Calculated properties

## BaAgAl [No. 129]
PET-OMat-S (machine-learned potential) results
VRH shear modulus G: 9.63 GPa
VRH-averaged elastic modulus E: 25.87 GPa
stiffness matrix element C11: 57.69 GPa
stiffness matrix element C12: 6.51 GPa
stiffness matrix element C13: 21.32 GPa
stiffness matrix element C33: 35.39 GPa

## TiW2Al2 [P4/mbm]
MACE-MPA-0 (machine-learned potential) results
VRH shear modulus G: 118.5 GPa
VRH-averaged elastic modulus E: 308.4 GPa
stiffness matrix element C11: 371.9 GPa
stiffness matrix element C12: 197.7 GPa
stiffness matrix element C13: 203.7 GPa
stiffness matrix element C33: 375.2 GPa

## Pb2Sn2SeSTe2 [Pm]
PET-MAD-S 1.6 (machine-learned potential) results
VRH shear modulus G: 15.81 GPa
VRH-averaged elastic modulus E: 39.60 GPa
highest Gamma-point phonon wavenumber of the calculated cell: 180.6 cm⁻¹
excess enthalpy over a mechanical mixture of P21/m PbSnSTe and P21/m PbSnSeTe: 1.596 meV atom⁻¹
ν_VRH: 0.252
longitudinal acoustic velocity (polycrystalline average): 2.650 km s⁻¹

## Al6As5Sb [No. 21]
GFN1-xTB (tight binding) results
VRH shear modulus G: 25.75 GPa
VRH-averaged elastic modulus E: 68.55 GPa
ν_VRH: 0.331
Vickers hardness H_V from an empirical formula: 3.888 GPa
longitudinal acoustic velocity (polycrystalline average): 4.994 km s⁻¹
aggregate shear-wave velocity V_S: 2.509 km s⁻¹

## Mg3BeSeTe3 [No. 25]
PET-OMAD-S (machine-learned potential) results
VRH shear modulus G: 15.53 GPa
VRH-averaged elastic modulus E: 41.45 GPa
ν_VRH: 0.335
longitudinal acoustic velocity (polycrystalline average): 3.971 km s⁻¹
aggregate shear-wave velocity V_S: 1.979 km s⁻¹
θ_D from elastic constants: 216.5 K

## HfZr3Au8 [No. 71]
PET-OMAD-S (machine-learned potential) results
VRH shear modulus G: 38.45 GPa
VRH-averaged elastic modulus E: 106.6 GPa
ν_VRH: 0.386
longitudinal acoustic velocity (polycrystalline average): 3.659 km s⁻¹
aggregate shear-wave velocity V_S: 1.576 km s⁻¹
θ_D from elastic constants: 201.8 K

## LaAlSeS [Pm]
PBEsol results
VRH shear modulus G: 39.91 GPa
VRH-averaged elastic modulus E: 100.1 GPa
ν_VRH: 0.254
longitudinal acoustic velocity (polycrystalline average): 4.902 km s⁻¹
aggregate shear-wave velocity V_S: 2.817 km s⁻¹

## HfCu4Al3 [No. 123]
PET-OMat-S (machine-learned potential) results
VRH shear modulus G: 51.79 GPa
VRH-averaged elastic modulus E: 136.5 GPa
stiffness matrix element C11: 211.4 GPa
stiffness matrix element C12: 54.25 GPa
stiffness matrix element C13: 109.3 GPa
stiffness matrix element C33: 156.5 GPa

## RbMgSbCl6 [No. 149]
PBEsol results
VRH shear modulus G: 5.83 GPa
VRH-averaged elastic modulus E: 15.55 GPa
stiffness matrix element C11: 30.85 GPa
stiffness matrix element C12: 18.23 GPa
stiffness matrix element C13: 10.75 GPa

## RbKPtF6 [No. 149]
PBEsol results
VRH shear modulus G: 6.85 GPa
VRH-averaged elastic modulus E: 18.13 GPa
stiffness matrix element C11: 34.46 GPa
stiffness matrix element C12: 21.40 GPa
stiffness matrix element C13: 11.50 GPa

## LiCuInAlTe2S2 [No. 1]
revPBE0 results
VRH shear modulus G: 21.05 GPa
VRH-averaged elastic modulus E: 54.24 GPa
highest Gamma-point phonon wavenumber of the calculated cell: 414.0 cm⁻¹
excess enthalpy over a mechanical mixture of I-4 LiCuInAlTe4 and I-4 LiCuInAlS4: 29.86 meV atom⁻¹
ν_VRH: 0.288
longitudinal acoustic velocity (polycrystalline average): 4.038 km s⁻¹

## half-Heusler ScPtSb
PBEsol results
VRH shear modulus G: 59.03 GPa
VRH-averaged elastic modulus E: 153.1 GPa
stiffness matrix element C11: 190.2 GPa
stiffness matrix element C12: 93.40 GPa
stiffness matrix element C44: 67.39 GPa
ν_VRH: 0.297